First-principles data

Task: estimate the HSE03 result for cubic antiperovskite PbCa$_{3}$O (at 2 GPa).
Answer: calculated smallest direct gap 0.186 eV

Task: estimate the PET-OMat-S (machine-learned potential) result for tetragonal Ga$_{2}$Ni$_{2}$YC (I4/mmm).
Answer: lowest optical phonon at the zone centre (negative if imaginary) 86.56 cm⁻¹

Task: estimate the PBE result for tetragonal TaP$_{4}$ (P4/mmm) (remark: doubtful: it includes the strain energy of another functional's geometry).
Answer: energy of formation -0.24 eV/atom

Q: What does PBEsol give for rhombohedral Al$_{10}$Cu$_{4}$Ru (R$\bar{3}$m) (+1.6% biaxial strain in the (0001) plane)?
A: The calculated band gap is 0.00 eV.

Experimentally, BaCO3 (witherite, Pnma) has a formation enthalpy of -1216.3 kJ/mol (298 K).
Task: estimate the PBEsol result for hexagonal BaCO$_{3}$ (P6$_{3}$/mmc).
Answer: energy of formation -2.26 eV/atom

Task: estimate the PBE0 result for tetragonal VAlO$_{4}$ (P$\bar{4}$2$_{1}$m) (at 12 GPa).
Answer: calculated smallest direct gap 2.994 eV

Q: What does PBE give for LiGdOS (P4/nmm)?
A: The net moment is 1.75 μB/atom.

Q: What does r2SCAN give for hexagonal Cr$_{2}$SbTe (P$\bar{6}$m2)?
A: The density of states within about 0.2 eV of the Fermi level is 0.292 states/eV per atom, the mean Fermi velocity is 4.549 10⁵ m/s, the spin polarisation near the Fermi level is 93.21 % and the largest spin moment on one atom is 3.668 μB.